First-principles data

| Formula | Symmetry | System | Functional | Remark | Computed band gap [eV] | measured |
|---|---|---|---|---|---|---|
| Bi3Se4 | R-3m | - | hybrid DFT (HSE06) | - | 0.00 | - |
| Mg5BeSSe5 | R3 | - | hybrid DFT (HSE06) | - | 3.90 | - |
| TiCo2Si6 | P-3m1 | - | PBEsol+DMFT | - | 0.00 | - |
| TiAgPtAl | I-4m2 | - | hybrid DFT (HSE06) | - | 0.00 | - |
| Ag2ScInS4 | P2221 | - | hybrid DFT (HSE06) | - | 2.44 | - |
| HfNbAg | I4mm | - | DFT-PBEsol | - | 0.00 | - |
| stannite copper zinc germanium sulfide | - | - | vdW-DF-C09 | - | 0.39 | band gap 2.25 eV (stannite, 300 K, direct) |
| TiVO4 | P212121 | - | hybrid DFT (HSE06) | doubtful | 2.29 | - |
| InGaTe3 | P61 | - | hybrid DFT (HSE06) | - | 1.48 | - |
| zincblende aluminum arsenide | F-43m | (001)-plane biaxial strain: -3%, cell clamped out of plane | DFT (LDA) | - | 1.19 | unstrained AlAs (zinc blende, F-43m): band gap 2.15 eV (300 K, indirect) |
| ZrNbSe3Te | Pm | +1.5% biaxial strain in the (001) plane | optB88-vdW | - | 0.00 | - |
| Pd5Ag2Te | I4mm | - | DFT-PBEsol | - | 0.00 | - |
| Ag2HgGeSe4 | Pmn21 | -1% (001) biaxial strain | hybrid DFT (HSE06) | - | 0.61 | - |
| MgZr4N5 | Immm | +1.5% biaxial strain in the (001) plane | BEEF-vdW | - | 0.00 | - |
| CeTeF | P63/mmc | - | DFT (r2SCAN) | - | 0.00 | - |
| PdPtGe2S6 | Cm | same cell size and shape as PdPtSi2S6 | hybrid DFT (HSE06) | - | 2.10 | - |
| ZnCdHg3S2Te3 | Pm | +1% (001) biaxial strain | hybrid DFT (HSE06) | - | 0.00 | - |
| W2S3Te | - | sheet | evGW0@r²SCAN | - | 2.59 | - |
| Hg2Cd4S3Se3 | P3m1 | -0.8% biaxial strain in the (0001) plane | hybrid DFT (HSE06) | - | 0.98 | - |
| Sr2Ca4SeTe5 | C2/m | +2% [010] uniaxial strain | HSE12s | - | 2.30 | - |
| Hf2NbGe2 | P4/mbm | - | r²SCAN+SOC | - | 0.00 | - |
| YCuAl4Ge2 | R-3m | - | hybrid DFT (HSE06) | - | 0.00 | - |
| CdHg3S4 | R3m | -1.2% [11-20] uniaxial strain | hybrid DFT (HSE06) | - | 0.68 | - |
| C6H8O4 | P1 | (010)-plane biaxial strain: +3.6%, cell clamped out of plane | rVV10 | - | 3.23 | - |
| SrAg2Ga3 | P6/mmm | - | TPSS | - | 0.00 | - |
| SrK6F8 | R-3 | - | LAK | - | 5.85 | - |
| silver aluminum sulfide (AgAlS2) | Ama2 | - | B1WC | - | 1.30 | AgAlS2 (chalcopyrite, I-42d): band gap 3.13 eV |
| MgZnIn4Se8 | R3m | - | hybrid DFT (HSE06) | - | 0.73 | - |
| CrSb2Se6 | R3 | - | sX-LDA | - | 0.00 | - |
| Mo3CAs | Cmcm | - | rev-vdW-DF2 | - | 0.00 | - |
| NaAu3HfTe4 | P-43m | - | DFT (r2SCAN) | - | 0.83 | - |
| NbPt | Pm-3m | - | DFT (LDA) | - | 0.00 | NbPt (phase not stated): band gap 0 eV (a metal, no gap) |